First-principles data

[PBEsol] Mg5Zn (R32, no. 155), point defect Hg_Zn, substituted fraction x = 1/8: substitution energy E_sub = -0.70 eV
[MACE-MPA-0 (machine-learned potential)] ZrFe4SiGe (Cmmm, no. 65): bulk modulus B = 162 GPa
[HSE06] Ti4SnN2O (P-6m2, no. 187), (11-20)-oriented surface, 4.6 Å thick film: D(E) averaged from about 0.2 eV below to about 0.2 eV above EF = 0.270 states/eV per atom
[PBEsol] Sc5NO5 (C2/m, no. 12): bulk modulus B = 180 GPa
[vdW-DF2] Sn2PtSe6 (P-31m, no. 162): volume per atom = 28.5 Å3/atom
[LDA] MgCd7Se6Te2 (C2, no. 5), point defect Li_i⁰, 32-atom supercell: theoretical largest energy gap near the Fermi level = 0.417 eV, theoretical E_LUMO − E_HOMO = 0.000 eV
[HISS] YCo2Si2 (I4/mmm), (100) surface, 5.7 Å film: work function = 4.05 eV
[HSE06] Hf3RhCo2Al3 (P-62m, no. 189), (10-10)-oriented surface, 11.9 Å thick film: theoretical band-gap energy = 0.00 eV
[LDA] Sc2Cu2Sn (P4/mbm), (101) surface, 9.3 Å film: D(E) averaged from about 0.2 eV below to about 0.2 eV above EF = 0.797 states/eV per atom
[r2SCAN] CaNi2F6 (C2/m, no. 12): strong-absorption onset (α = 10 μm⁻¹) = 6.313 eV, R at 589 nm = 4.336 %, real part of the complex refractive index at 589 nm = 1.526, Im(ñ) at 589 nm = 0.000, real part of the complex refractive index at 193 nm = 1.878, Im(ñ) at 193 nm = 0.212
[HISS+SOC] In3NSb2 (I-4m2, no. 119): D(E) averaged from about 0.2 eV below to about 0.2 eV above EF = 0.059 states/eV per atom
[LDA] Sn3Ge3Si (P1, no. 1), point defect V_Si⁰ (site 1 of 2), 42-atom supercell: D(E) averaged from about 0.4 eV below to about 0.4 eV above EF = 0.178 states/eV per atom
[r2SCAN] Sc3Pd7 (P-1), Co substituting for Pd (site 4 of 4), 1 in 21: D(E) averaged from about 0.4 eV below to about 0.4 eV above EF = 0.330 states/eV per atom, near-EF spin polarization = -7.01 %, total magnetic moment per cell = 1.87 μB, maximum local spin moment = 1.965 μB
[PBEsol] HfTi5N5 (C2/m, no. 12): D(E) averaged from about 0.4 eV below to about 0.4 eV above EF = 0.464 states/eV per atom, shear modulus (VRH average) = 147.8 GPa, Young's modulus (Voigt–Reuss–Hill average) = 370.5 GPa, ν_VRH = 0.254
[HSE06] Mn3Cu3Se8 (R-3m, no. 166), point defect Co_Cu (4-fold site), substituted fraction x = 1/6 (remark: doubtful): total magnetic moment per cell = 15.75 μB, maximum local spin moment = 3.749 μB
[r2SCAN] Fe4Pd4Ni (I4/mmm), (100) surface, 8.0 Å film (remark: doubtful: it includes the strain energy of another functional's geometry): surface energy σ = 1.87 J m-2
[PBEsol] Au5Cu (Amm2, no. 38), (010)-oriented surface, 8.5 Å thick film: D(E) averaged from about 0.2 eV below to about 0.2 eV above EF = 0.345 states/eV per atom
[HSE06] V5Cu (Cmmm) (remark: doubtful: it includes the strain energy of another functional's geometry): formation enthalpy = 0.07 eV per atom
[MS-B86bl] Mn3N2 (manganese(II) nitride) (R-3c, no. 167), (0001)-oriented surface, 6.8 Å thick film: D(E) averaged from about 0.2 eV below to about 0.2 eV above EF = 0.699 states/eV per atom, near-EF spin polarization = -25.41 %, maximum local spin moment = 3.260 μB
[PBEsol] LaRhGa (P63/mmc, no. 194), point defect V_Rh⁰, 24-atom supercell: D(E) averaged from about 0.4 eV below to about 0.4 eV above EF = 0.788 states/eV per atom
[BEEF-vdW] Sc5SnTe5 (C2/m), (010) surface, 8.7 Å film (remark: doubtful: it includes the strain energy of another functional's geometry): surface energy σ = 0.42 J m-2
[MGGAC] Ga8As5Sb3 (P-4), neutral Ga-on-Sb antisite (site 1 of 2), 32-atom cell: theoretical largest energy gap near the Fermi level = 0.971 eV, theoretical E_LUMO − E_HOMO = 0.000 eV
[PBEsol] CdSnAsSb (Cc, no. 9), point defect Ag_Cd, substituted fraction x = 1/8: substitution energy E_sub = 0.72 eV
[HSE06] Ti3Ru2Cu (P4/mmm), neutral Ti-on-Ru antisite, 24-atom cell: D(E) averaged from about 0.4 eV below to about 0.4 eV above EF = 0.691 states/eV per atom
[LDA] tetragonal silver gallium sulfide, point defect Sc_Ag, substituted fraction x = 1/16 (remark: doubtful: it includes the strain energy of another functional's geometry): substitution energy E_sub = -0.93 eV
[HSE06] WRuNi2 (P4/mmm, no. 123): second-order elastic constant C33 = 412.8 GPa, second-order elastic constant C44 = 171.5 GPa, ν_VRH = 0.298, longitudinal acoustic velocity (polycrystalline average) = 5.949 km/s, polycrystalline shear wave velocity = 3.193 km/s, ΘD (elastic) = 459.2 K
[PBEsol] WFePd6 (P4/mmm), Cu substituting for Fe, 1 in 4: substitution energy E_sub = -0.76 eV
[LDA] Ga2Al3N3P2 (R3m), Ge substituting for P (next to 1 Al and 3 Ga), 1 in 8 (remark: doubtful: it includes the strain energy of another functional's geometry): substitution energy E_sub = 1.31 eV
[PET-MAD-S 1.6 (machine-learned potential)] BaIn (Cmcm, no. 63): formation enthalpy = -0.61 eV per atom
[PBEsol] FeRu4Co4Ni (P4/m, no. 83): D(E) averaged from about 0.4 eV below to about 0.4 eV above EF = 1.369 states/eV per atom, near-EF spin polarization = -14.32 %, maximum local spin moment = 2.561 μB
[r2SCAN] MgZrNb2O8 (C2), neutral O vacancy (site 2 of 4), 24-atom cell: mean outward relaxation of the nearest neighbours around the defect = -0.097 angstrom, displacement d_max of the most displaced host atom = 0.184 angstrom
[MACE-MPA-0 (machine-learned potential)] AgBSe2 (I-42d, no. 122): volume per atom = 19.5 Å3/atom